First-principles data

Mg4IrAuIn2 (P-6m2, no. 187) was studied in HSE06, where its lowest optical phonon at the zone centre (negative if imaginary) equals 40.76 cm⁻¹.
Ba2CrNbO6 (Fm-3m, no. 225) was studied in PBEsol (remark: not the ground state), where its lowest optical phonon at the zone centre (negative if imaginary) equals 127.8 cm⁻¹.
Cu2NiAl3 (P4/mmm) was studied in optPBE-vdW, where its lowest optical phonon at the zone centre (negative if imaginary) equals 110.2 cm⁻¹, its reflectance at 589 nm equals 66.67 %, its refractive index at 589 nm equals 2.692, its extinction coefficient at 589 nm equals 4.322, its refractive index at 193 nm equals 1.045 and its extinction coefficient at 193 nm equals 2.171.
rhombohedral sulfur (R-3, no. 148) (under 1 GPa) was studied in HSE06+D3, where its lowest optical phonon at the zone centre (negative if imaginary) equals 85.33 cm⁻¹.
Within PET-OMAD-S (machine-learned potential), MgAuSb (F-43m, no. 216) (ε_biax = +2% in the (001) plane, all other strains zero) is found to have a lowest optical phonon at the zone centre (negative if imaginary) of 108.4 cm⁻¹.
Within PET-OMAD-S (machine-learned potential), Zn4Sn3SiAs8 (C2, no. 5) is found to have a lowest optical phonon at the zone centre (negative if imaginary) of 43.27 cm⁻¹.
CaNi2Sb2 (I4/mmm, no. 139) was studied in r2SCAN, where its lowest optical phonon at the zone centre (negative if imaginary) equals -49.41 cm⁻¹.
Fe8Co4GaGe3 (P-43m, no. 215) was studied in PBEsol, where its lowest optical phonon at the zone centre (negative if imaginary) equals 113.9 cm⁻¹.